Task: estimate the DD-r2SCAN result for a Hg atom occupying an Al lattice site (HgAl) in AlN (aluminium nitride) (ground-state configuration in each charge state) (remark: not checked against measurements).
Answer: minimum eigenvalue of the elastic dipole tensor P(q = -1), electron chemical potential at the VBM (positive for a defect that expands the host) 11.1 eV, middle of the three eigenvalues of the elastic dipole P, charge state q = -1, Fermi level pinned at the VBM, P > 0 for expansion 18.9 eV and elastic dipole tensor, max. principal value (q = -1, E_F at VBM, > 0 for expansion) 18.9 eV